Computed values

We ran RPBE//r2SCAN+rVV10 on the reaction Cu(SMe2)2* + Cl* → Cu vacancy + CuCl(SMe2)2(g) at a top Cu atom (originally bonded to 3 Cl) on (110) CuCl (simulation cell with a 1.60 nm² cross-section parallel to the surface) (remark: not checked against measurements; the whole slab distorted, so it may not be the real surface) and found that its energy cost of releasing the etch product from the surface into the gas phase is 0.08 eV.

We ran HSE06-D3(BJ)//r2SCAN+rVV10 on the reaction Al(acnac)3* → Al vacancy + Al(acnac)3(g) (acnac = 4-iminopent-2-en-2-olate) at a top Al atom (originally bonded to 3 F and 3 O) on fluorinated α-Al2O3(0001), with 10.2 F per nm² (in a rebuilt form of the surface, 1.37 nm² cell) (remark: not checked against measurements; a state may be metastable; crowded by its periodic images; the surface has many rebuilt forms, and lower ones may exist) and found that its energy cost of releasing the etch product from the surface into the gas phase is 6.58 eV.

When the reaction Ga(NH2)* + 2 F* → Ga vacancy + GaF2(NH2)(g) at a top Ga atom (originally bonded to 3 F and 2 O) on fluorinated β-Ga2O3(010) with 11.6×10¹⁴ F/cm² (simulation cell with a 1.37 nm² cross-section parallel to the surface) is calculated with rev-vdW-DF2//r2SCAN+rVV10 (remark: not checked against measurements; the surface is metastable, as it has a lower form), the energy cost of releasing the etch product from the surface into the gas phase is 4.73 eV.

When the reaction MnH* + Cl* → Mn vacancy + MnHCl(g) at a top Mn atom (originally bonded to 5 Cl) on (10-14) MnCl2 (simulation cell with a 1.58 nm² cross-section parallel to the surface) is calculated with RPBE//r2SCAN+rVV10 (remark: not checked against measurements), the energy cost of releasing the etch product from the surface into the gas phase is 1.17 eV.

When the reaction Cu(CO)* + Br* → Cu vacancy + CuBr(CO)(g) at a top Cu atom (originally bonded to 3 Br) on (110) CuBr (simulation cell with a 1.78 nm² cross-section parallel to the surface) is calculated with HSE06-D3(BJ)//r2SCAN+rVV10 (remark: not checked against measurements; the whole slab distorted, so it may not be the real surface), the energy cost of releasing the etch product from the surface into the gas phase is 2.16 eV.

When the reaction Sr(dmae)* + F* → Sr vacancy + SrF(dmae)(g) (dmae = 2-dimethylaminoethoxide) at a top Sr atom (originally bonded to 7 F) on SrF2(111) (1.29 nm² cell) is calculated with HSE06-D3(BJ)//r2SCAN+rVV10 (remark: not checked against measurements), the energy cost of releasing the etch product from the surface into the gas phase is 6.72 eV.

When the reaction Zr(OiPr)* + 3 F* → Zr vacancy + ZrF3(OiPr)(g) at a top Zr atom (originally bonded to 6 F; already out on the surface, 6.4 Å from its lattice site) on F-terminated m-ZrO2(-111) (18.0 F nm⁻²) (for a reconstructed variant of the surface, lateral cell area 1.33 nm²) is calculated with ωB97M-V//r2SCAN+rVV10 (remark: not checked against measurements; includes a rearrangement of the surface; the surface has many rebuilt forms, and lower ones may exist; the surface is metastable, as it has a lower form), the energy cost of releasing the etch product from the surface into the gas phase is 2.86 eV.

We ran ωB97M-V//r2SCAN+rVV10 on the reaction Cd(OCH3)* + F* → Cd vacancy + CdF(OCH3)(g) at a top Cd atom (originally bonded to 7 F) on (111) CdF2 (simulation cell with a 1.50 nm² cross-section parallel to the surface) (remark: not checked against measurements; a state may be metastable) and found that its energy cost of releasing the etch product from the surface into the gas phase is 4.85 eV.